amorphous Ga-Zn mixed oxide with a molar Ga-to-Zn ratio of 5:1, Ga atom (bonded to 4 O at 1.79 to 1.89 Å) (the lower in coupling of 2 such), defect-free, quenched sample 2; DFT (r2SCAN) (remark: such values missed their lab check; a learned potential made the glass); quadrupole coupling C_Q of ⁷¹Ga: 10.8 MHz; field-gradient asymmetry η: 0.78
uncovered (110) face of molybdenum, surface Mo atom (bonded to 10 Mo, and to C of the adsorbate; 0.1 Å above the adsorbate-free surface's top heavy atom; one of 2 alike) beside reacted CO2 (split into O (on Mo) and CO (on Mo)), coverage 0.89 per nm²; r2SCAN ΔSCF on r2SCAN+rVV10 geometries (remark: other products may be lower); core-level Mo 3d5/2 binding energy (from the Fermi level, calibrated to one measured line): 227.76 eV; core-level Mo 3d5/2 binding-energy shift (relative to the substrate's own line): -0.13 eV; initial-state part of the Mo 3d5/2 shift (relative to the substrate's own line): -0.11 eV; final-state (screening) part of the Mo 3d5/2 shift (relative to the substrate's own line): -0.02 eV
low-cristobalite SiO₂ (101) facet terminated by single silanols at 4.9/nm², Cl atom (bonded to Zr; accepting an H bond from O; one of 4 alike) of intact adsorbed ZrCl4, coverage 0.61 per nm²; HSE06 ΔSCF on r2SCAN+rVV10 geometries (remark: not checked against measurements); core-level Cl 2p3/2 binding-energy shift (relative to Cl bonded to Zr in gaseous ZrCl4): -1.96 eV
CH₂NCH* dissociation into CH₂N* and CH* on the Al-terminated θ-CuAl₂(001) surface; r2SCAN+rVV10//rev-vdW-DF2 (remark: not checked against measurements); reaction energy (each species adsorbed separately): -0.86 eV
Ni(acac)2 adsorbed on Ni/Si-terminated NiSi(111), acac: acetylacetonate; r2SCAN+rVV10//rev-vdW-DF2 (remark: the same calculation in rev-vdW-DF2 missed its lab check on binding energies; an adsorbed state has a lower form, perhaps behind a barrier); harmonic free energy of adsorption at 10 Pa (200 °C): -1.30 eV; harmonic free energy of adsorption at 10 Pa (300 °C): -0.97 eV; harmonic free energy of adsorption at 10 Pa (400 °C): -0.65 eV
hydroxylated α-Al₂O₃(0001) surface with 5.1 terminal and 5.1 bridging OH groups per nm², band of the bend of OH bonded to three Al (the higher in wavenumber of 2 such; 7 modes per cell), 1.4 nm² cell; rev-vdW-DF2 (remark: such values missed their lab check in r2SCAN+rVV10); harmonic wavenumber (intensity-weighted mean): 1054 cm-1
amorphous 2:3:1 indium-gallium-zinc oxide, Ga atom (neighbours O at 1.82, 1.84, 1.86 and 1.89 Å; nearest metal Zn at 2.87 Å; 2.94 Å from the defect) at interstitial H (charge +1; as a hydroxyl; nearest metals Ga at 2.4 Å, Ga at 2.7 Å, In at 2.7 Å, Zn at 2.8 Å and Ga at 2.9 Å); HSE06 ΔSCF on r2SCAN geometries (remark: not checked against measurements; a learned potential made the glass; without the cell's charged background, about 0.2 eV higher per unit of positive charge); core-level Ga 2p binding-energy shift (relative to its element's mean in the defect-free film): -0.08 eV
tungsten semicarbide [P-31m, No. 162], neutral missing W atom (v_{W}); optB86b-vdW on r2SCAN geometries (remark: not checked against measurements); formation energy (against bulk W): 1.73 eV
Mo((CH3)3CN)2(N(CH3)2)N adsorbed on Mo/N-terminated β-Mo2N(001); RPBE//rev-vdW-DF2 (remark: the same calculation in rev-vdW-DF2 missed its lab check; the program warned about an electronic state); formation energy (against Mo(s), CH4(g), NH3(g) and H2(g)): 9.56 eV
amorphous 2:2:1 indium-gallium-zinc oxide, O atom (bonded to 2 In and 1 Ga; 3.98 Å from the defect) at interstitial H (charge -1; as a hydroxyl; nearest metals Ga at 2.5 Å, In at 2.7 Å, Ga at 3.2 Å, In at 3.2 Å and Ga at 3.5 Å); DFT (r2SCAN) (remark: not checked against measurements; a learned potential made the glass; it may ionize in a larger cell; metals trap two of the electrons, and in HSE06 such forms are almost never as stable as charge +1; includes a lasting rearrangement of the glass; without the cell's charged background, about 0.2 eV higher per unit of positive charge; with the core hole its sign may differ); initial-state O 1s binding-energy shift (relative to its element's mean in the defect-free film): 0.55 eV; initial-state O 1s binding-energy shift (relative to the same atom without the defect): -0.04 eV
t-phase ZrO₂ (P42/nmc) doped with 6.25% Gd (cation-site basis) and 3.12% F (anion-site basis), stress-free, one quasi-random Zr30Gd2O62F2 cell; r2SCAN+rVV10; effective coordination number of F: 2.8; mean bond length of F: 2.230 Å
one He atom on free-standing graphene with a six-atom hole (one ring), at the transition state for passing through; RPBE-D3(0) on r2SCAN+rVV10 geometries; size of the largest atomic moment that opposes the main one (in its PAW sphere): 0.53 μB; size of the largest atomic moment (in its PAW sphere): 0.53 μB
aqueous [CrCl3(OH)(H2O)2]⁻, octahedral, quartet; ωB97M-V/SMD//B3LYP-D4 with no outer waters; HOMO energy: -9.312 eV; LUMO energy (may be a diffuse state): 0.136 eV; continuum solvation energy: -313.8 kJ/mol; dipole moment (about the center of mass): 12.21 D
gas-phase reaction HCl + cyclo[OSiH2OSiH2] → HOSiH2OSiH2Cl, second reactant: a molecular model of a siloxane ring of two Si; surface modeled: silica; ωB97M-V//ωB97X-D3(BJ); Eckart tunneling factor at the highest transition state (100 °C): 1.3; Eckart tunneling factor at the highest transition state (200 °C): 1.2; Eckart tunneling factor at the highest transition state (300 °C): 1.1; Eckart tunneling factor at the highest transition state (400 °C): 1.1
isolated neutral Ar–Y diatomic system, lowest electronic state found, relative to the separate atoms; scalar-relativistic PBE0 (remark: not checked against measurements); interaction energy (1.2 Å apart): 64.98 eV; interaction energy (1.3 Å apart): 45.22 eV; interaction energy (1.4 Å apart): 31.69 eV; interaction energy (1.5 Å apart): 22.29 eV; interaction energy (1.6 Å apart): 15.68 eV; interaction energy (1.8 Å apart): 7.676 eV
amorphous HfO2 with 6.7 OH per nm², O atom (bonded to C and Si; O-C 1.42 Å, O-Si 1.64 Å) of intact adsorbed Si(OEt)4, coverage 0.84 per nm²; r2SCAN ΔSCF on r2SCAN+rVV10 geometries (remark: not checked against measurements; one small patch, and a learned potential made the glass; a bond of the surface opens); core-level O 1s binding-energy shift (relative to O bonded to C and Si in gaseous Si(OEt)4): -0.75 eV; initial-state part of the O 1s shift (relative to O bonded to C and Si in gaseous Si(OEt)4): 0.26 eV; final-state (screening) part of the O 1s shift (relative to O bonded to C and Si in gaseous Si(OEt)4): -1.01 eV
Si–N bond cleavage in Si(NH₂)₃-NHBH₂ (a cluster model of SiBN) by H₃PO₄ in aqueous solution, 3 further explicit waters, etchant at 1 mol/L, an alternative to the lowest path found, associative path; PBE0-D3(BJ)/SMD//B3LYP-D4 (remark: this method missed its lab check; ωB97M-V's Si-N barriers are far below those from measured etch rates); Gibbs energy barrier at 25 °C (largest rise from the reactants or any minimum reached first): 108.5 kJ/mol
polar orthorhombic (Pca21) Hf0.5Zr0.5O2 with Ga on 12.5% of the cation sites and Nb on 12.5% of the cation sites, stress-free, one quasi-random Hf12Zr12Ga4Nb4O64 cell, single domain, axis 1 the long one and 3 along the polarization as counted from fluorite; DFT (LDA) (remark: not checked against measurements); elastic constant C44: 73 GPa; elastic constant C55: 73 GPa; elastic constant C66: 109 GPa
gas-phase reaction Al(MeCp)(CH3)2 → Al(MeCp)(CH3) + CH3; a collision-limit estimate on PBE0-D3(BJ) with Lindemann falloff (remark: not checked against measurements); log10 of an upper bound on the rate constant in s⁻¹ (300 °C, in 100 Pa of N2): -9.5
iridium [Fm-3m, No. 225], self-supporting film (orientation (110), thickness 1.09 nm), 8 atomic layers, with 9.5 O atoms/nm² adsorbed in an ordered layer on the top face, 300 K, current along [001]; PBEsol + non-self-consistent spin-orbit coupling on rescaled r2SCAN geometries (remark: not checked against measurements); ballistic conductance per width (Fermi level shifted by -0.2 eV): 12.7 G₀/nm; ballistic conductance per width (Fermi level shifted by -0.1 eV): 13.8 G₀/nm; ballistic conductance per width (Fermi level shifted by +0.1 eV): 13.4 G₀/nm; ballistic conductance per width (Fermi level shifted by +0.2 eV): 12.7 G₀/nm
TiI₄(ads) → TiI₃(ads) + I(ads) on TiN(100) with mixed N/Ti termination; RPBE//rev-vdW-DF2 (remark: DFT didn't follow the whole path); energy of the transition state relative to the gas-phase reactant: -0.51 eV
reactant complex of the gas-phase reaction Ru(cyclo[CHCHCHCHN])(EtCp) + Si(OH)4 → Ru(OSi(OH)3)(EtCp) + cyclo[CHCHCHCHNH], singlet; second reactant: a molecular model of a silanol, in a model with no Si-H; surface modeled: silica; ωB97M-V//ωB97X-D3(BJ) (remark: not checked against measurements); enthalpy at 298 K relative to the separated reactants: -48.2 kJ/mol
gas-phase ion-pair formation e⁻ + PH2(NEt2) → PH(NEt2)⁺ + H⁻ + e⁻; CCSD(T)//ωB97X-D3(BJ) (remark: not checked against measurements); thermochemical threshold energy at 0 K: 8.82 eV
organosilicate glass (SiCOH) with one methyl group to three Si (modelled as Si30C10O55H30), one HCl molecule, at one cell's lowest site, centred 2.85 Å from the nearest atom of the undisturbed glass, closest contact H to O 1.98 Å, at rest; r2SCAN+rVV10 (remark: the glass is a bond-switching model); Bader charge of the molecule: -0.02 e; bond length in the molecule: 1.293 Å; largest displacement of an atom of the glass: 0.16 Å; strain energy of the glass: 0.02 eV
TiO₂ in its rutile form, (111) film strained 50% of the way to the lattice of RuO2, space group C2/m, the ideal rutile cell's axes a ≤ b, single domain at 0 K and fixed strain; DFT (LDA) (remark: the same calculation in r2SCAN+rVV10 missed its lab check; its symmetry isn't settled; undoped rutile TiO2 comes out much too soft); permittivity between fields of ±1 MV/cm (normal to the film): 245; polarization induced by 1 MV/cm (normal to the film): 21.59 μC/cm²; energy density stored at 1 MV/cm (normal to the film): 8.92 J/cm³
bare Pt(111), MoCl5 adsorbed on a full inhibitor layer of ethanol (bound by EtOH → C2H5O* + ½ H2; 4.2 per nm²), less one molecule per cell,, 1.67 nm² cell; transition-state theory on rev-vdW-DF2//r2SCAN+rVV10 (remark: not checked against measurements; with estimated vibrations); Arrhenius activation energy of molecular desorption (400 °C): 1.15 eV; log10 of the rate constant of molecular desorption in s⁻¹ (250 °C): 7.1; log10 of the rate constant of molecular desorption in s⁻¹ (400 °C): 9.6; log10 of the rate constant of molecular desorption in s⁻¹ (550 °C): 11.1
amorphous InGaZnO4 of low density (5.53 g/cm³), O atom (bonded to 1 Ga and 2 Zn at 1.77 to 1.94 Å), defect-free, quenched sample 2; LAK on r2SCAN geometries (remark: such values missed their lab check; a learned potential made the glass; the sign means little, as η is near 1); quadrupole coupling C_Q of ¹⁷O: -3.45 MHz
gas-phase electron-impact dissociative ionization e + Ru(C₂H₄)(CO)₂ → Ru(CO)₂⁺ + C₂H₄ + 2e; PBE0-D3(BJ)//ωB97X-D3(BJ) (remark: not checked against measurements); thermochemical threshold energy at 0 K: 9.11 eV
the aqueous cleavage of the B-O bond of B(OH)2-OPO(OH)2 (a cluster model of borophosphosilicate glass) by water (helped by H3PO4), 3 further explicit waters, etchant at 1 mol/L, associative path; ωB97M-V/C-PCM//B3LYP-D4 (remark: this method missed its lab check); Gibbs energy barrier at 25 °C (largest rise from the reactants or any minimum reached first): 42.2 kJ/mol; log10 of the Eyring rate per bond in s⁻¹ (25 °C, 1 mol/L of etchant): 5.4
gas-phase reaction Si3H8 → Si2H6 + SiH2; transition-state theory on PBE0-D3(BJ)//ωB97M-V with Lindemann falloff (remark: the same calculation in ωB97M-V missed its lab check on main-group rates; the saddle lies below the separated products); log10 of an upper bound on the rate constant in s⁻¹ (300 °C, in 100 Pa of N2): -5.7
ZrGa2 [Cmmm], axes a < c < b; r2SCAN + Boltzmann transport with electron-phonon scattering (remark: this method missed its lab check); phonon-limited resistivity at 295 K (along a): 16.9 μΩ cm; phonon-limited resistivity at 295 K (along b): 18.8 μΩ cm; phonon-limited resistivity at 295 K (along c): 29.5 μΩ cm; phonon-limited resistivity at 295 K (from the conductivity's mean over directions): 20.5 μΩ cm; electron mean free path at 295 K, as ρλ over the phonon-limited resistivity: 8.93 nm
wurtzite AlN with Gd on 33.3% of the cation sites, (0001) film at +2% biaxial strain, one quasi-random Al32Gd16N48 cell, uniform polarization reversal through the layered hexagonal structure; DFT (LDA) (remark: not checked against measurements); switching barrier: 251.9 meV per formula unit; energy of the reversed state relative to the start, with the dopants left in place: 1.4 meV per formula unit